Simulation summary

monoclinic HfRu₂FeC (P2/m), niobium-on-hafnium substitution (Nb_Hf), 1 of 6 replaced; PET-OMat-S (machine-learned potential); energy of substitution: 1.18 eV
Mn3Co (P63/mmc), Fe substituting for Mn, 1 in 18; SevenNet-0 (machine-learned potential); energy of substitution: -0.08 eV
monoclinic CdSn₅Te₆ (C2/m), antimony-on-tin substitution (Sb_Sn) (site 1 of 3), 1 of 15 replaced; GGA-PBEsol (remark: doubtful); energy of substitution: 0.60 eV
MgZrRh (Pnma), Ir substituting for Rh, 1 in 8; BEEF-vdW (remark: doubtful: it includes the strain energy of another functional's geometry); energy of substitution: -0.27 eV
trigonal Ca₃Al₃Si₂NbO₁₄ (P321), gallium-on-aluminum substitution (Ga_Al), 1 of 6 replaced; HSE06; energy of substitution: 2.96 eV
monoclinic TeSe₂ (C2), gallium-on-tellurium substitution (Ga_Te), 1 of 8 replaced; rVV10; energy of substitution: -0.45 eV
Y2Si2O7 (P21/m), Ti substituting for Y, 1 in 8; HSE06; energy of substitution: 2.91 eV
wurtzite magnesium selenide, phosphorus-on-selenium substitution (P_Se), 1 of 24 replaced; r²SCAN; energy of substitution: 3.17 eV
trigonal TaCrGaC (P3̄m1), silicon-on-carbon substitution (Si_C) (next to 6 Cr), 1 of 8 replaced; GGA-PBEsol; energy of substitution: 1.87 eV
monoclinic Fe₃Co₄NiB₄ (Cm), ruthenium-on-iron substitution (Ru_Fe) (next to 4 B, 5 Co, 3 Fe and 3 Ni), 1 of 9 replaced; optPBE-vdW (remark: doubtful: it includes the strain energy of another functional's geometry); energy of substitution: 0.61 eV
Ca2MgAg4Al3 (P-4m2), Mn substituting for Mg, 1 in 4; GGA-PBEsol; energy of substitution: 1.29 eV
1T-HfTe2 (P-3m1), Pb substituting for Hf, 1 in 9; r2SCAN+rVV10; energy of substitution: 3.09 eV
InAl2As2Sb (Pm), Ti substituting for In (next to 3 As and 1 Sb), 1 in 4; SevenNet-l3i5+D3(BJ) (machine-learned potential); energy of substitution: -0.29 eV
rhombohedral GaS (gallium monosulfide) (R3̄m), ruthenium-on-gallium substitution (Ru_Ga), 1 of 14 replaced; r2SCAN+D3(BJ); energy of substitution: 2.86 eV
orthorhombic ScBiO₄ (Cmmm), cadmium-on-scandium substitution (Cd_Sc), 1 of 4 replaced; r²SCAN; energy of substitution: 8.63 eV
C54-titanium disilicide, silver-on-silicon substitution (Ag_Si), 1 of 24 replaced; BEEF-vdW (remark: doubtful: it includes the strain energy of another functional's geometry); energy of substitution: 2.44 eV